ScSbN (space group C2/m), NM calculation; r2SCAN+rVV10; enthalpy of formation: -1.25 eV/atom
NiCl2 (nickelous chloride) (space group Fd-3m); r2SCAN+U+rVV10; enthalpy of formation: -1.04 eV/atom; vs experiment: NiCl2 (trigonal, R-3m): formation enthalpy = -305 kJ/mol, or -1.05 eV/atom (298 K)
Rb2C2 (dirubidium acetylide) (space group P-62m); r²SCAN; enthalpy of formation: 0.19 eV/atom
CrRh3O6 (space group P2_1/c); HSE06; enthalpy of formation: -1.25 eV/atom
Zn2GeN2 (space group Cm); r²SCAN; enthalpy of formation: -0.22 eV/atom
CoZn (space group P2_1/m); r²SCAN; enthalpy of formation: 0.01 eV/atom
Sr4SiSe2 (space group Pmmn); r²SCAN; enthalpy of formation: -1.48 eV/atom
Nb2FeCo2Sb3 (space group R3m); r²SCAN; enthalpy of formation: -0.10 eV/atom
Na4Sn2OsVO12 (space group P-1); r²SCAN; enthalpy of formation: -1.78 eV/atom
LaSc(BH4)6 (space group Fm-3); r²SCAN; enthalpy of formation: -0.31 eV/atom
AlTiTaN4 (space group P2/m); r²SCAN; enthalpy of formation: -1.13 eV/atom
A15 molybdenum, NM calculation; r²SCAN; enthalpy of formation: 0.11 eV/atom
Hf3GeC2 (space group P63/mmc); r²SCAN; enthalpy of formation: -0.98 eV/atom
BaPd6TiS8 (space group Pm-3); r²SCAN; enthalpy of formation: -0.84 eV/atom
InNbF8 (space group P1); r2SCAN+rVV10; enthalpy of formation: -3.12 eV/atom
Mg3Ru2In5 (space group P1); r²SCAN; enthalpy of formation: -0.06 eV/atom
In3P (space group Cmc2_1), NM calculation; r2SCAN+rVV10; enthalpy of formation: -0.13 eV/atom
CaV2P2 (space group I4/mmm); r²SCAN; enthalpy of formation: -0.97 eV/atom
Hg2Os2O7 (space group Fd-3m); r²SCAN; enthalpy of formation: -0.90 eV/atom
FeNi2Pt2 (space group Cmmm); r²SCAN; enthalpy of formation: -0.18 eV/atom
Li3ScNi2 (space group Fd-3m); r²SCAN; enthalpy of formation: -0.01 eV/atom
PNO5 (space group Cc); HSE06+D3; enthalpy of formation: -1.06 eV/atom
NiSn2O5 (space group P21/m); r2SCAN+U+rVV10; enthalpy of formation: -1.69 eV/atom
Au4TaF5 (space group P21/m), no spin; r²SCAN; enthalpy of formation: -2.03 eV/atom
Cu2HgBeO5 (space group P2); r2SCAN+rVV10; enthalpy of formation: -1.03 eV/atom
Cu3SnO5 (space group P2_12_12_1); r2SCAN+U; enthalpy of formation: -1.13 eV/atom
GeTaO4 (space group P2_12_12_1); r²SCAN; enthalpy of formation: -2.41 eV/atom
W2N3 (ditungsten trinitride) (space group P6_3/mcm), NM calculation; r²SCAN; enthalpy of formation: -0.57 eV/atom
SiP2O7 (silicon diphosphate) (space group C2/c), NM calculation; r²SCAN; enthalpy of formation: -2.50 eV/atom
Cs2Cr3H10 (space group C2/m); r²SCAN; enthalpy of formation: -0.14 eV/atom
Rb2CrS2 (space group Immm); r2SCAN+rVV10; enthalpy of formation: -1.17 eV/atom
CrHfTiO7 (space group P2/c); r2SCAN+rVV10; enthalpy of formation: -2.81 eV/atom